Compound; Symmetry; System; Theory; Result; experiment
V₂AlC MAX phase; P6₃/mmc; -; r²SCAN; "lattice constant a 2.886 Å; lattice constant c 13.12 Å; density 4.945 g/cm³; mean distance to the nearest neighbour 2.190 Å; shortest distance from V to another atom 2.013 Å"; a = 2.91, c = 13.1 Å (MAX phase, single crystal), density 4.81 g/cm³ (polycrystal)
LaSH; P-6m2; at 3 GPa; TASK; mean electron mass 0.43 electron masses; -
Re5Si; Cmmm; -; optB88-vdW; energy of formation 0.2 eV per atom; -
epsilon-Ag₃Sn; Pmmn; biaxially strained by -2% in the (100) plane; HSE06; calculated band gap 0.0 eV; unstrained Ag3Sn (Pmmn): band gap 0 eV (a metal, no gap)
Hg3HfSe2Br6; P21/c; -; LDA; mean electron mass 0.41 electron masses; -
calcium ferrite-type CaAl2O4; Pnma; at 12 GPa; HSE06; "calculated smallest direct gap 6.814 eV; hole mass (harmonic mean over directions) 1.270 m_e"; -
BaLaC; P4/nmm; same cell size and shape as BaLaO; HSE06; calculated band gap 0.0 eV; -
TiAgAl3; P3m1; at 20 GPa; PET-MAD-S 1.6 (machine-learned potential); volume 15 Å³ per atom; -
ZrScB₄; P6/mmm; -; BEEF-vdW; volume 10 Å³ per atom; -
HfTaW6S12Se4; Imm2; -; r²SCAN; calculated band gap 0.0 eV; -
Pd₃Ag₂; P4/mmm; biaxially strained by +2% in the (001) plane; HSE06; mean in-plane stress, positive in tension 2.094 GPa; -
Mg₆GaAl; P4/mmm; -; LDA; calculated band gap 0.0 eV; -